{"compound": "bare α-quartz SiO2(0001), closed by siloxane bridges", "system": "reaction ZrCp(NMe2)3 → Zr(C5H5)(NMe2)2* + NMe2* (dissociative adsorption), 1.44 nm² cell", "method": "RPBE//r2SCAN+rVV10", "remark": "not checked against measurements", "initial-state adsorption energy ΔE_ads (negative if energetically favourable) [eV]": 0.44}
{"compound": "clean GaAs(110)", "system": "reaction Si2H6(g) → SiH3* + SiH3* (dissociative adsorption; SiH3 goes to the Ga atom and SiH3 to the As atom) at two bonded surface atoms (bare Ga and bare As), 1.35 nm² cell", "method": "HSE06-D3(BJ)//r2SCAN+rVV10", "remark": "not checked against measurements", "binding energy before reaction (negative if bound) [eV]": -0.62, "energy of reaction, from isolated reactants to product [eV]": -1.31}
{"compound": "β-Si3N4(0001) with 6.0 NH2 and 6.0 NH per nm²", "system": "reaction Ga-N-H* + TiCl4 → Ga-N-TiCl3* + HCl (next cycle's ligand exchange; following N-H* + GaMe3 → N-GaMe2* + CH4 and then N-GaMe2* + NH3 → N-GaMe(NH2)* + CH4 and then N-GaMe(NH2)* + NH3 → N-Ga(NH2)2* + CH4; the grafted Ga is bonded to one N and one NH2 of the surface), 1.50 nm² cell", "method": "RPBE//r2SCAN+rVV10", "remark": "not checked against measurements", "initial-state adsorption energy ΔE_ads (negative if energetically favourable) [eV]": -0.88, "net energy change from isolated reactants to isolated products [eV]": 0.21, "reaction energy from separated reactants to separated products at the most favorable site found [eV]": -0.04, "energy of the adsorbed products relative to the separated reactants, prior to desorption [eV]": -0.18, "energy of desorption of the volatile reaction product [eV]": 0.39}
{"compound": "bare Nb(110)", "system": "reaction H2O → OH* + H* (dissociative adsorption), 1.23 nm² cell", "method": "r2SCAN+rVV10", "remark": "not checked against measurements", "binding energy before reaction (negative if bound) [eV]": -0.85, "energy of reaction, from isolated reactants to product [eV]": -3.30}
{"compound": "hydroxylated m-HfO2(-111) with 2.3 terminal and 2.3 bridging OH per nm²", "system": "reaction O-BCl2* + H2O → O-BCl(OH)* + HCl (co-reactant's ligand exchange; following O-H* + BCl3 → O-BCl2* + HCl; the grafted B is bonded to two O of the surface), in-plane supercell area of 1.31 nm²", "method": "RPBE//r2SCAN+rVV10", "remark": "not checked against measurements; the reference surface relaxed to a lower form", "initial-state adsorption energy ΔE_ads (negative if energetically favourable) [eV]": -0.65, "reaction energy from separated reactants to separated products at the most favorable site found [eV]": -0.25}
{"compound": "rutile TiO2(110) slab chlorinated to 2.6 terminal Cl and 2.6 bridging Cl per square nanometer", "system": "etch step *TiCl2 + HF(g) → *TiCl2-F + H (on 1 O), where F is shared with Ti (HF splitting its H-F bond), initial bonds (Å) of one Ti at the site: O 1.83, O 1.84, O 1.96, O 2.01, Cl 2.47, Cl 2.50, cell area (nm²): 1.15", "method": "HSE06-D3(BJ)//r2SCAN+rVV10", "remark": "not checked against measurements; includes the strain of a crowded layer; sensitive to the slab's thickness", "initial-state adsorption energy E_ads (negative values indicate binding) [eV]": -0.86}
{"compound": "Si(001)-(2×1) with all other surface sites capped by H", "system": "reaction B(CH3)3(g) → B(CH3)2* + CH3* (dissociative adsorption) at neighbouring atoms of two dimers in one row (bare Si and bare Si), A = 2.36 nm² per surface cell", "method": "HSE06-D3(BJ)//r2SCAN+rVV10", "remark": "not checked against measurements", "binding energy before reaction (negative if bound) [eV]": -0.57, "energy of reaction, from isolated reactants to product [eV]": -2.39}
{"compound": "α-AlF3(01-12) + 1 AlF3", "system": "ligand transfer F* + Si(CH3)3(NMe2) → NMe2* + SiF(CH3)3, which hands NMe2 to the added Al atom (originally bonded to 5 F), surface area of 1.92 nm² per cell", "method": "HSE06-D3(BJ)//r2SCAN+rVV10", "remark": "not checked against measurements", "initial-state adsorption energy E_ads (negative values indicate binding) [eV]": -1.41, "ΔE_rxn (separated reactants → adsorbed products, before desorption) [eV]": -0.76, "energy of reaction from isolated reactants to desorbed products, with the surface in its most stable structure found [eV]": -0.70}
{"compound": "fluorinated β-Ga2O3(010), with 11.6 F per nm²", "system": "ligand transfer F* + SiH4 → H* + SiH3F, which hands H to a top Ga atom (originally bonded to 3 F and 2 O), 1.37 nm² cell", "method": "RPBE//r2SCAN+rVV10", "remark": "not checked against measurements; the surface is metastable, as it has a lower form", "initial-state adsorption energy E_ads (negative values indicate binding) [eV]": -0.02, "energy of reaction between the separated reactants and the separated products [eV]": -0.44, "ΔE_rxn (separated reactants → adsorbed products, before desorption) [eV]": -0.49, "energy to desorb the gaseous product [eV]": 0.04}
{"compound": "H-terminated diamond(110)", "system": "reaction H(g) + H* → H2(g) (abstraction by a radical) at a surface C atom, A = 1.07 nm² per surface cell", "method": "RPBE//r2SCAN+rVV10", "remark": "not checked against measurements", "binding energy before reaction (negative if bound) [eV]": 0.08, "E(separated products) − E(separated reactants) [eV]": -0.57, "ΔE_rxn from the separated reactants to the adsorbed products, prior to desorption [eV]": -0.55, "desorption energy of the volatile product [eV]": -0.02}
{"compound": "AlN(10-10) with all top-layer Al and N atoms singly terminated by OH and H, respectively", "system": "etch step *Al + *NH2 + HCl(g) → *Al-Cl + NH3(g) (HCl turning NH2 into NH3; once the site has reacted with 1 HCl), simulation cell of 0.93 nm²", "method": "HSE06-D3(BJ)//r2SCAN+rVV10", "remark": "not checked against measurements; the surface is metastable, as it has a lower form", "binding energy of the reactant to the surface (negative if bound) [eV]": -0.49}
{"compound": "clean InN(11-20)", "system": "reaction C3H8(g) → CH(CH3)2* + H* (dissociative adsorption; CH(CH3)2 goes to the In atom and H to the N atom) at two bonded surface atoms (bare In and bare N), 1.40 nm² cell", "method": "rev-vdW-DF2//r2SCAN+rVV10", "remark": "not checked against measurements", "binding energy before reaction (negative if bound) [eV]": -0.38, "energy of the product at the best site found, relative to the separated reactants [eV]": -0.93}
{"compound": "hydroxylated rutile SnO2(110) (4.7 terminal OH nm⁻², 4.7 bridging OH nm⁻²)", "system": "reaction O-SnMe(NMe2)2* + H2O → O-SnMe(NMe2)(OH)* + HNMe2 (co-reactant's ligand exchange; following O-H* + SnMe(NMe2)3 → O-SnMe(NMe2)2* + HNMe2; the grafted Sn is bonded to one O and one OH of the surface), A = 1.29 nm² per surface cell", "method": "HSE06-D3(BJ)//r2SCAN+rVV10", "remark": "not checked against measurements; sensitive to the slab's thickness", "binding energy before reaction (negative if bound) [eV]": -0.66, "E(separated products) − E(separated reactants) [eV]": -0.41}
{"compound": "Ge(111) with one F bonded to every outermost Ge atom", "system": "etch step (*Ge)3GeF + HCl(g) → (*Ge)2GeClF + *GeH (HCl breaking the Ge-Ge back bond), surface area of 1.25 nm² per cell", "method": "r2SCAN+rVV10", "remark": "not checked against measurements", "initial-state adsorption energy E_ads (negative values indicate binding) [eV]": -0.17, "reaction energy referenced to the separated reactants [eV]": 0.20}
{"compound": "4H-SiC(0001), with one H on each top Si atom", "system": "reaction Si-H* + AlMe3 → Si-AlMe2* + CH4 (ligand exchange on a hydrogen-ended surface), in-plane supercell area of 0.98 nm²", "method": "HSE06-D3(BJ)//r2SCAN+rVV10", "remark": "not checked against measurements; on the hexagonally stacked one of this polytype's two terraces", "initial-state adsorption energy ΔE_ads (negative if energetically favourable) [eV]": -0.53, "net energy change from isolated reactants to isolated products [eV]": -0.50, "energy of the adsorbed products relative to the separated reactants, prior to desorption [eV]": -0.67, "energy of desorption of the volatile reaction product [eV]": 0.17}
{"compound": "hydroxylated monoclinic ZrO2(001), with 7.5 bridging OH per nm²", "system": "reaction O-Ti(OiPr)3* + H2O → O-Ti(OH)(OiPr)2* + iPrOH (co-reactant's ligand exchange; following O-H* + Ti(OiPr)4 → O-Ti(OiPr)3* + iPrOH; the grafted Ti is bonded to two O and one OH of the surface), 1.07 nm² cell", "method": "rev-vdW-DF2//r2SCAN+rVV10", "remark": "not checked against measurements", "initial-state adsorption energy ΔE_ads (negative if energetically favourable) [eV]": -0.85, "net energy change from isolated reactants to isolated products [eV]": 0.30, "energy of the adsorbed products relative to the separated reactants, prior to desorption [eV]": -0.60, "energy of desorption of the volatile reaction product [eV]": 0.90}